DFT results

formula & symmetry & system & functional & result & measured \\
\hline
MgPb$_{3}$S$_{2}$SeTe & No. 107 & - & TPSS & onset energy of strong light absorption (abs. coeff. 10/μm) 1.560 eV; reflectance (589 nm) 45.53 %; real part of the complex refractive index at 589 nm 4.648; Im(ñ) at 589 nm 1.495; real part of the complex refractive index at 193 nm 1.219; Im(ñ) at 193 nm 1.935 & - \\
Na$_{2}$ScBiSe$_{2}$S$_{2}$ & No. 10 & +1% biaxial strain in the (001) plane & LC-ωPBE & onset energy of strong light absorption (abs. coeff. 10/μm) 7.686 eV; reflectance (589 nm) 12.57 %; real part of the complex refractive index at 589 nm 2.099; Im(ñ) at 589 nm 0.000; real part of the complex refractive index at 193 nm 2.581; Im(ñ) at 193 nm 0.000 & - \\
Y$_{6}$WO$_{12}$ & No. 148 & - & DD-RSH-CAM & onset energy of strong light absorption (abs. coeff. 10/μm) 5.950 eV; reflectance (589 nm) 10.47 %; real part of the complex refractive index at 589 nm 1.956; Im(ñ) at 589 nm 0.000; real part of the complex refractive index at 193 nm 2.616; Im(ñ) at 193 nm 0.752 & - \\
CP$_{2}$OSe$_{2}$ & No. 19 & - & HSE06+D3(BJ) & onset energy of strong light absorption (abs. coeff. 10/μm) 1.862 eV; reflectance (589 nm) 38.74 %; real part of the complex refractive index at 589 nm 3.406; Im(ñ) at 589 nm 1.681; real part of the complex refractive index at 193 nm 1.722; Im(ñ) at 193 nm 0.953 & - \\
YScCu$_{2}$Te$_{4}$ & No. 10 & - & SCAN0 & onset energy of strong light absorption (abs. coeff. 10/μm) 2.587 eV; reflectance (589 nm) 29.98 %; real part of the complex refractive index at 589 nm 3.420; Im(ñ) at 589 nm 0.011; real part of the complex refractive index at 193 nm 2.018; Im(ñ) at 193 nm 1.716 & - \\
Cs$_{2}$PbZn$_{2}$S$_{4}$ & No. 12 & +0.8% biaxial strain in the (001) plane & DFT-PBEsol & onset energy of strong light absorption (abs. coeff. 10/μm) 2.922 eV; reflectance (589 nm) 23.62 %; real part of the complex refractive index at 589 nm 2.891; Im(ñ) at 589 nm 0.030; real part of the complex refractive index at 193 nm 2.000; Im(ñ) at 193 nm 1.505 & - \\
C$_{6}$H$_{12}$N$_{2}$Te$_{4}$ & No. 2 & - & HSE06+D3 & onset energy of strong light absorption (abs. coeff. 10/μm) 2.373 eV; reflectance (589 nm) 19.45 %; real part of the complex refractive index at 589 nm 2.519; Im(ñ) at 589 nm 0.355; real part of the complex refractive index at 193 nm 2.014; Im(ñ) at 193 nm 1.291 & - \\
TlIF$_{6}$ & No. 166 & - & DFT-PBEsol & onset energy of strong light absorption (abs. coeff. 10/μm) 3.742 eV; reflectance (589 nm) 9.622 %; real part of the complex refractive index at 589 nm 1.899; Im(ñ) at 589 nm 0.000; real part of the complex refractive index at 193 nm 2.054; Im(ñ) at 193 nm 0.936 & - \\
Ba$_{3}$ZnSe$_{4}$ & No. 167 & -0.8% uniaxial strain along [0001] & evGW@r2SCAN & onset energy of strong light absorption (abs. coeff. 10/μm) 3.931 eV; reflectance (589 nm) 15.27 %; real part of the complex refractive index at 589 nm 2.283; Im(ñ) at 589 nm 0.000; real part of the complex refractive index at 193 nm 2.784; Im(ñ) at 193 nm 1.415 & - \\
CuAlS2 & P63/mmc & - & DFT (r2SCAN) & onset energy of strong light absorption (abs. coeff. 10/μm) 2.874 eV; reflectance (589 nm) 23.34 %; real part of the complex refractive index at 589 nm 2.869; Im(ñ) at 589 nm 0.013; real part of the complex refractive index at 193 nm 2.686; Im(ñ) at 193 nm 1.406 & CuAlS2 (chalcopyrite, I-42d): refractive index 2.4 \\
BaLi$_{4}$Sb$_{2}$ & No. 166 & +6.75% shear strain between [0001] and [11-20] & mBJ & onset energy of strong light absorption (abs. coeff. 10/μm) 2.017 eV; reflectance (589 nm) 35.29 %; real part of the complex refractive index at 589 nm 3.784; Im(ñ) at 589 nm 0.709; real part of the complex refractive index at 193 nm 0.875; Im(ñ) at 193 nm 1.821 & - \\
Ba$_{2}$Sc$_{2}$O$_{5}$ & No. 55 & at 2 GPa & DFT (r2SCAN) & onset energy of strong light absorption (abs. coeff. 10/μm) 4.821 eV; reflectance (589 nm) 12.76 %; real part of the complex refractive index at 589 nm 2.111; Im(ñ) at 589 nm 0.000; real part of the complex refractive index at 193 nm 2.416; Im(ñ) at 193 nm 1.171 & - \\
HfTiFe$_{3}$P$_{2}$ & No. 160 & - & hybrid DFT (HSE06) & onset energy of strong light absorption (abs. coeff. 10/μm) 2.216 eV; reflectance (589 nm) 46.44 %; real part of the complex refractive index at 589 nm 5.263; Im(ñ) at 589 nm 0.287; real part of the complex refractive index at 193 nm 2.038; Im(ñ) at 193 nm 2.540 & - \\
Ca$_{2}$SnGeO$_{6}$ & No. 87 & - & DFT-PBEsol & onset energy of strong light absorption (abs. coeff. 10/μm) 3.624 eV; reflectance (589 nm) 14.22 %; real part of the complex refractive index at 589 nm 2.211; Im(ñ) at 589 nm 0.000; real part of the complex refractive index at 193 nm 2.613; Im(ñ) at 193 nm 0.733 & - \\
LaSF & P4/nmm & - & hybrid DFT (HSE06) & onset energy of strong light absorption (abs. coeff. 10/μm) 4.347 eV; reflectance (589 nm) 18.01 %; real part of the complex refractive index at 589 nm 2.475; Im(ñ) at 589 nm 0.000; real part of the complex refractive index at 193 nm 2.712; Im(ñ) at 193 nm 1.069 & refractive index 2.06 (at 589 nm, middle principal value) \\
CaFeSb2O6 & R3 & on the lattice of CaFeBi2O6 & CAM-B3LYP & onset energy of strong light absorption (abs. coeff. 10/μm) 5.693 eV; reflectance (589 nm) 10.43 %; real part of the complex refractive index at 589 nm 1.954; Im(ñ) at 589 nm 0.000; real part of the complex refractive index at 193 nm 2.342; Im(ñ) at 193 nm 0.333 & - \\
CoSnTe & No. 14 & on the lattice of RhSnTe & DFT (r2SCAN) & onset energy of strong light absorption (abs. coeff. 10/μm) 0.749 eV; reflectance (589 nm) 52.56 %; real part of the complex refractive index at 589 nm 4.255; Im(ñ) at 589 nm 2.875; real part of the complex refractive index at 193 nm 0.984; Im(ñ) at 193 nm 2.042 & - \\
GeSnO3 & Pm-3m & - & DFT (r2SCAN) & onset energy of strong light absorption (abs. coeff. 10/μm) 3.262 eV; reflectance (589 nm) 22.67 %; Im(ñ) at 589 nm 0.000; real part of the complex refractive index at 193 nm 0.885; Im(ñ) at 193 nm 1.503 & - \\
barium lithium orthosilicate & No. 121 & +2% biaxial strain in the (100) plane & hybrid DFT (HSE06) & onset energy of strong light absorption (abs. coeff. 10/μm) 7.513 eV; reflectance (589 nm) 6.727 %; real part of the complex refractive index at 589 nm 1.700; Im(ñ) at 589 nm 0.000; real part of the complex refractive index at 193 nm 1.955; Im(ñ) at 193 nm 0.006 & - \\
Cd$_{2}$MgSSe$_{2}$ & No. 164 & - & HSE12s & onset energy of strong light absorption (abs. coeff. 10/μm) 3.464 eV; reflectance (589 nm) 23.22 %; real part of the complex refractive index at 589 nm 2.860; Im(ñ) at 589 nm 0.002; real part of the complex refractive index at 193 nm 1.926; Im(ñ) at 193 nm 2.108 & - \\
barium zinc oxide & No. 129 & - & mTASK & onset energy of strong light absorption (abs. coeff. 10/μm) 5.126 eV; reflectance (589 nm) 9.632 %; real part of the complex refractive index at 589 nm 1.900; Im(ñ) at 589 nm 0.000; real part of the complex refractive index at 193 nm 2.210; Im(ñ) at 193 nm 0.334 & - \\
Cd3HgS4 & Amm2 & +1.5% biaxial strain in the (010) plane & DFT (r2SCAN) & onset energy of strong light absorption (abs. coeff. 10/μm) 2.527 eV; reflectance (589 nm) 19.99 %; real part of the complex refractive index at 589 nm 2.576; Im(ñ) at 589 nm 0.300; real part of the complex refractive index at 193 nm 2.142; Im(ñ) at 193 nm 1.179 & - \\
Pb$_{3}$SnSe$_{4}$ & No. 139 & - & HSE12s & onset energy of strong light absorption (abs. coeff. 10/μm) 1.404 eV; reflectance (589 nm) 50.70 %; real part of the complex refractive index at 589 nm 5.351; Im(ñ) at 589 nm 1.757; real part of the complex refractive index at 193 nm 0.825; Im(ñ) at 193 nm 1.487 & - \\
CO2 & P42/mnm & at 2 GPa & LAK & onset energy of strong light absorption (abs. coeff. 10/μm) 8.639 eV; reflectance (589 nm) 4.936 %; real part of the complex refractive index at 589 nm 1.571; Im(ñ) at 589 nm 0.000; real part of the complex refractive index at 193 nm 1.784; Im(ñ) at 193 nm 0.000 & CO2 (cubic) at ambient pressure: refractive index 1.4 (at 589 nm, solid CO2) \\